Calculated properties

When tetragonal Ga3Al2N5 (I-4m2) is calculated with HSE (remark: without LO-TO splitting), the highest phonon wavenumber at q = 0 (without LO–TO splitting) is 808 cm^-1.
We ran r²SCAN+D3(BJ)+SOC on chalcopyrite ZnSnAs2 (I-42d) and found that its formation enthalpy is -0.25 eV/atom. Experiment gives ZnSnAs2 (I-42d) a formation enthalpy of -58.6 kJ/mol.
When VMnGa (I4mm) is calculated with GGA-PBEsol, the bulk modulus B is 200 GPa.
When Sn2PbSiO8 (Cmm2) is calculated with r²SCAN, the directionally averaged hole effective mass (harmonic mean) is 1.660 m_0.
We ran DFT-LDA on rhombohedral SnTe (stannous telluride) (R-3m) (+0.75% biaxial strain in the (0001) plane) and found that its computed electronic band gap is 0.00 eV. Experiment gives unstrained SnTe (rock-salt, Fm-3m) a band gap of 0.3 eV (0 K, direct).
We ran HSE on trigonal Mo3RuN4 (P-3m1) and found that its average volume per atom is 9.8 Å^3/atom.
We ran GGA-PBEsol on monoclinic NaLi3H4Se4 (C2) and found that its directionally averaged hole effective mass (harmonic mean) is 0.906 m_0, its arithmetic mean of the Voigt and Reuss shear moduli is 5.73 GPa, its Young's modulus (Voigt–Reuss–Hill average) is 15.33 GPa, its ω_max(Γ) of the simulation cell is 2264 cm^-1, its energy relative to the composition-weighted average of LiHSe and NaHSe in their Cc forms is 6.705 meV per atom and its Voigt-Reuss-Hill Poisson ratio ν_VRH is 0.338.
When cubic TiV2Au (F-43m) (on the lattice of TiV2Ir) is calculated with HSE, the computed electronic band gap is 0.00 eV.
When tetragonal Pt2NiGa (P4/mmm) (+6.75% shear strain between [001] and [100]) is calculated with GGA-PBEsol (remark: without LO-TO splitting), the highest phonon wavenumber at q = 0 (without LO–TO splitting) is 258 cm^-1.
When rhombohedral BeCdZn2Te4 (R3m) is calculated with r²SCAN, the total (electronic + ionic) dielectric constant is 10.2.
We ran HSE on tetragonal HfSb2 (hafnium diantimonide) (P4/nmm) and found that its density of electronic states g(E) within roughly 0.2 eV on either side of the Fermi level is 0.300 states/eV per atom.
We ran GFN1-xTB (tight binding) on B4P2AsSb (P-4m2) and found that its arithmetic mean of the Voigt and Reuss shear moduli is 114.4 GPa, its Young's modulus (Voigt–Reuss–Hill average) is 272.7 GPa, its C11 is 323.2 GPa, its C12 is 34.73 GPa, its C13 is 86.97 GPa and its C33 is 265.3 GPa.
We ran MS-PBEl on tetragonal Na3H2At (I4/mmm) (-2% biaxial strain in the (001) plane) and found that its strain energy is 3.445 meV per atom and its mean in-plane stress (negative in compression) is -1.387 GPa.
We ran HSE on orthorhombic CaLa2CuAl3Ge2 (Amm2) and found that its computed electronic band gap is 0.00 eV.
We ran r²SCAN+SOC on AlB2-type chromium diboride (+0.75% biaxial strain in the (11-20) plane) and found that its magnetic moment per atom is 0.68 μ_B/atom.
We ran HSE12s on La3SnO (Pm-3m) and found that its density of electronic states g(E) within roughly 0.4 eV on either side of the Fermi level is 0.786 states/eV per atom.